crystal  space group  method  result
Pd8Ag2Al  C2/m  DFT (r2SCAN)  average Bader charge of Pd -0.26 e; average Bader charge of Ag 0.12 e; average Bader charge of Al 1.82 e
N1 Se2  P1, #1  r2SCAN+rVV10 shifted to the HSE06 gap  refractive index at 31° from [001] at a wavelength of 589 nm 2.17; index of refraction at 589 nm along a principal axis tilted 12° from a 2.58; principal refractive index at 589 nm (3° from b) 3.12
Ca1 Cu1 Si1  P-6m2, #187  DFT (r2SCAN)  ⟨V_Bader⟩(Ca) 14.0 Å³; ⟨V_Bader⟩(Cu) 20.5 Å³; ⟨V_Bader⟩(Si) 25.5 Å³
Cr1 Si4 V1  C2/m, #12  DFT (r2SCAN)  ⟨V_Bader⟩(V) 9.4 Å³; ⟨V_Bader⟩(Cr) 10.2 Å³; ⟨V_Bader⟩(Si) 13.2 Å³
Ca2 O6 Ru1 Sn1  P21/c, #14  DFT (r2SCAN)  maximum spin moment within an atomic sphere 1.14 Bohr magnetons; average spin splitting within 1 eV below the valence band maximum 0.016 eV; mean spin-splitting energy over the first 1 eV of the unoccupied bands 0.016 eV; energy difference E_non-AM − E_AM between the most stable non-altermagnetic and altermagnetic orders 0.6 meV per magnetic atom
Pt8 Ru1  I4/mmm, #139  DFT (r2SCAN)  real part of the dielectric function at 633 nm -24; ε″(633 nm) 28
Rb5OsO6  C2/m  DFT (r2SCAN)  m(Os) 0.41 Bohr magnetons
Cl18 K2 Nb6 Zr1  R-3, #148  DFT (r2SCAN)  nearest-neighbour bond length d(Nb–Cl) 2.46 angstrom; nearest-neighbour bond length d(Zr–Cl) 2.56 angstrom; nearest-neighbour bond length d(K–Cl) 3.42 angstrom
CaY2Mg3  P4/mmm  DFT (r2SCAN)  plasma frequency 3.41 eV; Fermi velocity v_F (rms) 3.79 ×10⁵ m/s; resistivity–mean free path product (ρλ) 18.0 ×10⁻¹⁶ Ω m²; lowest Drude plasma frequency 3.13 eV; highest plasma frequency ω_p in any direction 3.54 eV; ρ × λ (best axis) 17.1 ×10⁻¹⁶ Ω m²
Mg2 Mo1 O6 Sc1  P1, #1  r2SCAN+U  Mo quadrupolar coupling constant C_Q (absolute value) 5.68 MHz; highest nuclear quadrupole resonance frequency of molybdenum 1.70 MHz
Be2 Br6 Cs1 Rb1  C2/c, #15  r2SCAN+rVV10  electron density-of-states effective mass 0.43 mₑ; effective conduction band density of states (300 K) 7e+18 cm^-3; energy separation between the two lowest conduction bands 0.35 eV; effective mass (holes) 4.1 mₑ; density of states effective mass of holes 6.3 mₑ; effective valence band density of states (300 K) 3.9e+20 cm^-3
Co3 H2 Na1 O12 P3  C2/c, #15  r2SCAN+U shifted to the HSE06 gap  long-wavelength index of refraction 1.69; electronic part of the relative permittivity (ε_el) 2.86; refractive index at 589 nm 1.71; optical birefringence (λ → ∞) 0.041; double refraction for 589 nm light 0.042; Abbe value 61
RbPbVO4  P21/m  DFT (r2SCAN)  volume per atom 19.6 Å^3/atom
Fe1 Rh6 Ru1  P4/mmm, #123  DFT (r2SCAN)  calculated bandgap energy 0.00 eV
Ti3Mn4P4  Immm  DFT (r2SCAN)  nearest-neighbour bond length d(Mn–P) 2.23 angstrom; nearest-neighbour bond length d(Ti–P) 2.61 angstrom
ThBi  Pm-3m  r2SCAN+rVV10  volume per atom 30.4 Å^3/atom